When the Re_Mo defect (site 2 of 2) in Mo2WTe6 (P3m1, no. 156) (substitution level 1/8) is calculated with rev-vdW-DF2, the calculated widest gap near the Fermi level is 0.472 eV and the calculated gap between filled and empty levels is 0.000 eV. We ran LAK on the W_Ta defect in AlB2-type TaB2 (substitution level 1/8) and found that its density of states within about 0.4 eV of the Fermi level is 0.297 states/eV per atom.